DFT results

Compound	System	Theory	Remark	Bader charge of the attacked Nb [e]	Bader charge of the leaving O [e]	Bader charge of the molecule's F [e]	Bader charge of the transferred H [e]
Nb₂O₅ in the amorphous state	reaction Nb-O + HF → Nb-F + H-O of one molecule with one Nb-O bond, product of attack on a representative 2 Å Nb–O bond, attacked Nb initially coordinated by 6 O, leaving O by 2 Nb at 163° to that bond	r2SCAN+rVV10	a learned potential made the glass; other bonds change too; the attacked bond doesn't fully break	2.86	-1.25	-0.74	0.62